{"compound": "ordered CaRhAs0.5P0.5", "space_group": "Pmc2_1, orthorhombic", "method": "r2SCAN", "free-carrier plasma energy without interband screening [eV]": 3.05, "minimum Drude plasma frequency over polarization directions [eV]": 1.83, "lowest plasmon excitation energy [eV]": 16.08, "solar absorptance of an opaque sample [%]": 54, "daylight transmittance of a 10 nm film [%]": 30, "width of the hyperbolic region [eV]": 0.07}
{"compound": "Gd3GaN", "space_group": "Pm-3m", "method": "r2SCAN", "free-carrier plasma energy without interband screening [eV]": 2.90, "lowest plasmon excitation energy [eV]": 13.31, "onset of interband transitions [eV]": 0.42, "solar absorptance of an opaque sample [%]": 52, "daylight transmittance of a 10 nm film [%]": 21, "interband ε2 averaged over 800–2500 nm": 13}
{"compound": "Ag4 Ga5 Mg2", "space_group": "Immm, orthorhombic", "method": "r2SCAN", "free-carrier plasma energy without interband screening [eV]": 5.86, "minimum Drude plasma frequency over polarization directions [eV]": 5.30, "lowest plasmon excitation energy [eV]": 11.91, "plasmonic quality factor −ε1/ε2 at 633 nm": 0.61, "solar absorptance of an opaque sample [%]": 25, "daylight transmittance of a 10 nm film [%]": 14}
{"compound": "TiAl3C3", "space_group": "P63/mmc", "method": "r2SCAN", "free-carrier plasma energy without interband screening [eV]": 3.74, "minimum Drude plasma frequency over polarization directions [eV]": 0.65, "lowest plasmon excitation energy [eV]": 1.32, "onset of interband transitions [eV]": 0.81, "width of the transparency window above the plasmon [eV]": 0.00, "solar absorptance of an opaque sample [%]": 63}
{"compound": "Mg5 Pt3", "space_group": "I4/mcm, tetragonal", "method": "r2SCAN", "free-carrier plasma energy without interband screening [eV]": 4.96, "minimum Drude plasma frequency over polarization directions [eV]": 4.82, "lowest plasmon excitation energy [eV]": 8.83, "plasmonic quality factor −ε1/ε2 at 633 nm": 0.86, "solar absorptance of an opaque sample [%]": 30, "daylight transmittance of a 10 nm film [%]": 35}
{"compound": "MnFe4B2P", "space_group": "I4/mcm", "method": "r2SCAN", "free-carrier plasma energy without interband screening [eV]": 3.61, "minimum Drude plasma frequency over polarization directions [eV]": 3.46, "plasmonic quality factor −ε1/ε2 at 633 nm": 0.03, "solar absorptance of an opaque sample [%]": 43, "daylight transmittance of a 10 nm film [%]": 25, "interband ε2 averaged over 800–2500 nm": 36}
{"compound": "Cu1 Mg14 Zr1", "space_group": "P-6m2, hexagonal", "method": "r2SCAN", "free-carrier plasma energy without interband screening [eV]": 4.01, "minimum Drude plasma frequency over polarization directions [eV]": 3.00, "lowest plasmon excitation energy [eV]": 11.50, "plasmonic quality factor −ε1/ε2 at 633 nm": 1.2, "solar absorptance of an opaque sample [%]": 22, "daylight transmittance of a 10 nm film [%]": 21}
{"compound": "La3PdIn12", "space_group": "P4/mmm", "method": "r2SCAN", "free-carrier plasma energy without interband screening [eV]": 4.06, "minimum Drude plasma frequency over polarization directions [eV]": 3.37, "lowest plasmon excitation energy [eV]": 11.71, "plasmonic quality factor −ε1/ε2 at 633 nm": 0.78, "solar absorptance of an opaque sample [%]": 28, "daylight transmittance of a 10 nm film [%]": 21}
{"compound": "Pt5 Ta4 Zn1", "space_group": "P4/mmm, tetragonal", "method": "r2SCAN", "free-carrier plasma energy without interband screening [eV]": 5.58, "minimum Drude plasma frequency over polarization directions [eV]": 4.22, "lowest plasmon excitation energy [eV]": 13.93, "plasmonic quality factor −ε1/ε2 at 633 nm": 0.17, "solar absorptance of an opaque sample [%]": 37, "daylight transmittance of a 10 nm film [%]": 18}
{"compound": "Ca2 Ge4 Pt3 Ta1", "space_group": "P-4m2, tetragonal", "method": "r2SCAN", "free-carrier plasma energy without interband screening [eV]": 3.49, "minimum Drude plasma frequency over polarization directions [eV]": 1.23, "lowest plasmon excitation energy [eV]": 16.30, "plasmonic quality factor −ε1/ε2 at 633 nm": 0.02, "solar absorptance of an opaque sample [%]": 44, "daylight transmittance of a 10 nm film [%]": 27}
{"compound": "Cd4 In1 Sr5", "space_group": "P4/mmm, tetragonal", "method": "r2SCAN", "free-carrier plasma energy without interband screening [eV]": 4.72, "minimum Drude plasma frequency over polarization directions [eV]": 4.33, "lowest plasmon excitation energy [eV]": 8.68, "plasmonic quality factor −ε1/ε2 at 633 nm": 0.48, "solar absorptance of an opaque sample [%]": 33, "daylight transmittance of a 10 nm film [%]": 38}
{"compound": "Ge3 Sb3 Sc10", "space_group": "P-62m, hexagonal", "method": "r2SCAN", "free-carrier plasma energy without interband screening [eV]": 2.16, "minimum Drude plasma frequency over polarization directions [eV]": 2.09, "lowest plasmon excitation energy [eV]": 15.62, "solar absorptance of an opaque sample [%]": 53, "daylight transmittance of a 10 nm film [%]": 28, "width of the hyperbolic region [eV]": 0.00}
{"compound": "Li1 Ni2 Si1", "space_group": "Fm-3m, cubic", "method": "r2SCAN", "free-carrier plasma energy without interband screening [eV]": 6.99, "lowest plasmon excitation energy [eV]": 19.03, "plasmonic quality factor −ε1/ε2 at 633 nm": 0.41, "solar absorptance of an opaque sample [%]": 36, "daylight transmittance of a 10 nm film [%]": 41, "interband ε2 averaged over 800–2500 nm": 8.1}
{"compound": "C1 In1 Yb3", "space_group": "Pm-3m, cubic", "method": "r2SCAN", "free-carrier plasma energy without interband screening [eV]": 2.67, "lowest plasmon excitation energy [eV]": 13.59, "solar absorptance of an opaque sample [%]": 54, "daylight transmittance of a 10 nm film [%]": 42, "interband ε2 averaged over 800–2500 nm": 23}
{"compound": "Co1 Fe1 S4", "space_group": "P2/m, monoclinic", "method": "r2SCAN", "free-carrier plasma energy without interband screening [eV]": 2.18, "minimum Drude plasma frequency over polarization directions [eV]": 1.86, "lowest plasmon excitation energy [eV]": 22.98, "solar absorptance of an opaque sample [%]": 61, "daylight transmittance of a 10 nm film [%]": 34, "width of the hyperbolic region [eV]": 0.00}
{"compound": "Zn2Al2Sn", "space_group": "I4/mmm", "method": "r2SCAN", "free-carrier plasma energy without interband screening [eV]": 8.72, "minimum Drude plasma frequency over polarization directions [eV]": 7.61, "lowest plasmon excitation energy [eV]": 13.50, "plasmonic quality factor −ε1/ε2 at 633 nm": 0.97, "solar absorptance of an opaque sample [%]": 17, "daylight transmittance of a 10 nm film [%]": 9}
{"compound": "B2 Ir3 Sr1", "space_group": "P6/mmm, hexagonal", "method": "r2SCAN", "free-carrier plasma energy without interband screening [eV]": 4.05, "minimum Drude plasma frequency over polarization directions [eV]": 3.94, "lowest plasmon excitation energy [eV]": 15.85, "solar absorptance of an opaque sample [%]": 52, "daylight transmittance of a 10 nm film [%]": 30, "width of the hyperbolic region [eV]": 0.00}
{"compound": "Cr1 Pt1 Zn2", "space_group": "Fm-3m, cubic", "method": "r2SCAN", "free-carrier plasma energy without interband screening [eV]": 4.72, "lowest plasmon excitation energy [eV]": 14.15, "plasmonic quality factor −ε1/ε2 at 633 nm": 0.12, "solar absorptance of an opaque sample [%]": 43, "daylight transmittance of a 10 nm film [%]": 26, "interband ε2 averaged over 800–2500 nm": 24}
{"compound": "Ag1 Ba1 Mg11", "space_group": "C2/m, monoclinic", "method": "r2SCAN", "free-carrier plasma energy without interband screening [eV]": 4.20, "minimum Drude plasma frequency over polarization directions [eV]": 3.71, "lowest plasmon excitation energy [eV]": 10.10, "plasmonic quality factor −ε1/ε2 at 633 nm": 1.4, "solar absorptance of an opaque sample [%]": 20, "daylight transmittance of a 10 nm film [%]": 24}
{"compound": "Au1 In1 Pd1 Zn1", "space_group": "F-43m, cubic", "method": "r2SCAN", "free-carrier plasma energy without interband screening [eV]": 8.49, "lowest plasmon excitation energy [eV]": 11.14, "plasmonic quality factor −ε1/ε2 at 633 nm": 1.3, "solar absorptance of an opaque sample [%]": 24, "daylight transmittance of a 10 nm film [%]": 45, "interband ε2 averaged over 800–2500 nm": 4.7}
{"compound": "Nd3Cu4Sn4", "space_group": "Immm", "method": "r2SCAN", "free-carrier plasma energy without interband screening [eV]": 2.98, "minimum Drude plasma frequency over polarization directions [eV]": 2.44, "lowest plasmon excitation energy [eV]": 13.79, "solar absorptance of an opaque sample [%]": 50, "daylight transmittance of a 10 nm film [%]": 24, "width of the hyperbolic region [eV]": 0.00}
{"compound": "Fe1 Ru5 Ti6", "space_group": "Immm, orthorhombic", "method": "r2SCAN", "free-carrier plasma energy without interband screening [eV]": 4.33, "minimum Drude plasma frequency over polarization directions [eV]": 4.15, "lowest plasmon excitation energy [eV]": 10.78, "solar absorptance of an opaque sample [%]": 44, "daylight transmittance of a 10 nm film [%]": 10, "width of the hyperbolic region [eV]": 0.00}
{"compound": "Ga1 Mn1 Rh1", "space_group": "P6_3/mmc, hexagonal", "method": "r2SCAN", "free-carrier plasma energy without interband screening [eV]": 4.98, "minimum Drude plasma frequency over polarization directions [eV]": 4.12, "lowest plasmon excitation energy [eV]": 18.39, "plasmonic quality factor −ε1/ε2 at 633 nm": 0.27, "solar absorptance of an opaque sample [%]": 40, "daylight transmittance of a 10 nm film [%]": 30}
{"compound": "Pd1 Tb1 Zn1", "space_group": "P-62m, hexagonal", "method": "r2SCAN", "free-carrier plasma energy without interband screening [eV]": 3.83, "minimum Drude plasma frequency over polarization directions [eV]": 3.28, "lowest plasmon excitation energy [eV]": 12.77, "plasmonic quality factor −ε1/ε2 at 633 nm": 0.52, "solar absorptance of an opaque sample [%]": 37, "daylight transmittance of a 10 nm film [%]": 34}
{"compound": "Pt1 S2 Se4 Ta2", "space_group": "C2/m, monoclinic", "method": "r2SCAN+rVV10", "free-carrier plasma energy without interband screening [eV]": 2.31, "minimum Drude plasma frequency over polarization directions [eV]": 0.32, "lowest plasmon excitation energy [eV]": 21.24, "solar absorptance of an opaque sample [%]": 65, "daylight transmittance of a 10 nm film [%]": 47, "width of the hyperbolic region [eV]": 0.56}
{"compound": "TaMn2", "space_group": "Fd-3m", "method": "r2SCAN", "free-carrier plasma energy without interband screening [eV]": 2.51, "lowest plasmon excitation energy [eV]": 21.15, "solar absorptance of an opaque sample [%]": 39, "daylight transmittance of a 10 nm film [%]": 15, "interband ε2 averaged over 800–2500 nm": 50}
{"compound": "Ca1 Ga1 Zn1", "space_group": "Pnma, orthorhombic", "method": "r2SCAN", "free-carrier plasma energy without interband screening [eV]": 4.07, "minimum Drude plasma frequency over polarization directions [eV]": 3.50, "lowest plasmon excitation energy [eV]": 12.86, "solar absorptance of an opaque sample [%]": 42, "daylight transmittance of a 10 nm film [%]": 19, "width of the hyperbolic region [eV]": 0.00}
{"compound": "LaAu4GaAl8", "space_group": "I4/mmm", "method": "r2SCAN", "free-carrier plasma energy without interband screening [eV]": 4.73, "minimum Drude plasma frequency over polarization directions [eV]": 3.11, "lowest plasmon excitation energy [eV]": 14.46, "solar absorptance of an opaque sample [%]": 39, "daylight transmittance of a 10 nm film [%]": 35, "width of the hyperbolic region [eV]": 0.00}
{"compound": "Co1 Fe1 Ir3", "space_group": "R3m, rhombohedral", "method": "r2SCAN", "free-carrier plasma energy without interband screening [eV]": 6.29, "minimum Drude plasma frequency over polarization directions [eV]": 3.39, "plasmonic quality factor −ε1/ε2 at 633 nm": 0.70, "solar absorptance of an opaque sample [%]": 25, "daylight transmittance of a 10 nm film [%]": 14, "width of the hyperbolic region [eV]": 0.00}
{"compound": "Ni2MnIrO8", "space_group": "Cmmm", "method": "r2SCAN+U", "free-carrier plasma energy without interband screening [eV]": 2.14, "minimum Drude plasma frequency over polarization directions [eV]": 1.79, "lowest plasmon excitation energy [eV]": 7.87, "solar absorptance of an opaque sample [%]": 62, "daylight transmittance of a 10 nm film [%]": 49, "width of the hyperbolic region [eV]": 0.00}
{"compound": "Si2 Te2 Ti5", "space_group": "Cmce, orthorhombic", "method": "r2SCAN", "free-carrier plasma energy without interband screening [eV]": 1.23, "minimum Drude plasma frequency over polarization directions [eV]": 1.08, "lowest plasmon excitation energy [eV]": 18.69, "plasmonic quality factor −ε1/ε2 at 633 nm": 0.02, "solar absorptance of an opaque sample [%]": 46, "daylight transmittance of a 10 nm film [%]": 33}
{"compound": "ScNb2Al4", "space_group": "I4/mmm", "method": "r2SCAN", "free-carrier plasma energy without interband screening [eV]": 3.66, "minimum Drude plasma frequency over polarization directions [eV]": 3.59, "lowest plasmon excitation energy [eV]": 16.59, "solar absorptance of an opaque sample [%]": 46, "daylight transmittance of a 10 nm film [%]": 24, "width of the hyperbolic region [eV]": 0.00}